Compound & Symmetry & Case & Functional & Remark & Incompressibility [GPa] \\
\hline
B5Al3PSb7 & Pmm2 & - & PET-OMAD-S (machine-learned potential) & - & 80 \\
MgSi$_2$O$_5$ & Cmcm & - & MACE-MPA-0 (machine-learned potential) & - & 156 \\
silver aluminum telluride & Pna2$_1$ & - & DFT-PBEsol & - & 49 \\
EuMgBi$_2$ & I4/mmm & - & SevenNet-0 (machine-learned potential) & - & 24 \\
AgAlIBr$_3$ & P1 & - & PET-MAD-S 1.6 (machine-learned potential) & - & 8 \\
Ag$_2$CuIn$_4$ & C2/m & - & PET-OMat-S (machine-learned potential) & - & 53 \\
Ti$_3$Pt & Cmcm & on the lattice of Hf3Pt & DFT-PBEsol & - & 47 \\
Ni$_2$AgAl$_5$ & Imm2 & - & EAM (force field) & doubtful: it relaxed to a cell whose proportions differ from the given one's by over 8% & 102 \\
SrAg$_2$F$_8$ & I422 & - & PET-MAD-S 1.6 (machine-learned potential) & - & 31 \\
Sc$_3$AuGa$_3$Ge$_2$ & P$\bar{6}$2m & - & DFT (r2SCAN) & - & 94 \\
Cs2Sr2STe2 & C2/m & - & MACE-MPA-0+D3(BJ) (machine-learned potential) & - & 18 \\
Pb$_3$HgTe$_4$ & P1 & P1 order with 46% unlike pairs & GFN1-xTB (tight binding) & doubtful & 86 \\